First-principles data

Compound & Space group & System & Method & Remark & Result \\
\hline
tristrontium tungstate & No. 14 & n-type conduction & r2SCAN+SOC & - & Seebeck coefficient at 900 K (doping 1e+18 per cm³) -739 μV/K; Seebeck coefficient at 900 K (doping 1e+19 per cm³) -541 μV/K; Seebeck coefficient at 900 K (doping 1e+20 per cm³) -345 μV/K; Seebeck coefficient at 900 K (doping 1e+21 per cm³) -164 μV/K \\
CdZnSe$_2$ & No. 122 & - & r2SCAN+rVV10 and r2SCAN & signs depend on the cell's orientation & piezoelectric stress coefficient (e14) 0.16 C/m²; piezoelectric stress coefficient (e36) 0.16 C/m² \\
Ca4SiP4 & P42/nmc & at 600 K & r²SCAN & - & lattice thermal conductivity 2.4 W/(m K); isotopically pure lattice thermal conductivity 2.4 W/(m K); lattice thermal conductivity in 100 nm grains 1.9 W/(m K); lattice thermal diffusivity 1.4 mm²/s; isochoric heat capacity 1.74 MJ/(m³ K); heat capacity weighted anharmonic linewidth percent of frequency 3.3 \\
LiMgAlH6 & P321 & - & r²SCAN & - & strongest Raman line 1121 cm-1; strongest Raman line percent of area 24; strongest Raman line efficiency 150 ×10⁻⁹ per cm per sr; total Raman efficiency 650 ×10⁻⁹ per cm per sr; mean electronic permittivity 3.75 \\